| Compound | Space group | Case | Method | Remark | Result |
|---|---|---|---|---|---|
| B2 RuAl | Pm-3m | Sb substituting for Al, 6.25% Sb | rev-vdW-DF2 | - | density of states within about 0.4 eV of the Fermi energy 0.709 states/eV per atom |
| Si10VW4 | Fmmm | (010) surface, film thickness 7.8 Å | N12 | - | density of states within about 0.2 eV of the Fermi energy 0.661 states/eV per atom |
| MgTi2C | R3m | - | DFT (r2SCAN) | - | lattice constant a 3.094 Å; c-axis lattice parameter 22.39 Å |
| TiPtAuCu | I-4m2 | (100) surface, 7.8 Å film | hybrid DFT (HSE06) | - | density of states within about 0.2 eV of the Fermi energy 0.520 states/eV per atom |
| BaAuSbTe3 | P21/m | - | PET-MAD-S 1.6+D3(BJ) (machine-learned potential) | without LO-TO splitting | highest Γ-point phonon frequency 141 1/cm |
| Ga2In3P5 | C2 | (100) surface, film thickness 18.0 Å | HSE06@PBE | - | IP 4.9 eV |
| Pd2SSe3 | P-3m1 | - | r2SCAN+D3(BJ) | - | V/N 19 Å³ per atom |
| BaV2CoO8 | P-3 | (10-10) surface, 4.5 Å film | DFT (PBEsol) | - | conduction band minimum below the vacuum level 6.8 eV |
| Ag2Au3In | P-6m2 | (11-20) surface, film thickness 8.9 Å | DFT (r2SCAN) | - | calculated E_gap 0.0 eV |
| Lu2OY6 | Fm-3m | - | vdW-DF2 | - | density of states within about 0.4 eV of the Fermi energy 1.246 states/eV per atom |
| Ga3PdSc4 | Pmm2 | Ta-for-Sc substitution (next to 7 Ga), 1-in-16 replacement | HSEsol | - | density of states within about 0.4 eV of the Fermi energy 0.534 states/eV per atom |
| D03 AlCu3 | - | Pd-for-Al substitution, dopant: Pd, 25% | hybrid DFT (HSE06) | - | density of states within about 0.4 eV of the Fermi energy 0.259 states/eV per atom |
| AgHfZr4 | P4/mmm | (110) surface, film thickness 8.8 Å | PET-OMat-S (machine-learned potential) | - | surface energy γ 1.5 J m⁻² |
| Ge5La8Rh | I-4 | - | DFT (r2SCAN) | - | density of states within about 0.4 eV of the Fermi energy 0.484 states/eV per atom |
| Au2BaMgZn2 | P-3m1 | (10-10) surface, film thickness 7.8 Å | hybrid DFT (HSE06) | doubtful: it includes the strain energy of another functional's geometry | surface energy γ 0.7 J m⁻² |
| BiNY2 | P4/nmm | - | DFT (PBEsol) | - | V/N 23 Å³ per atom |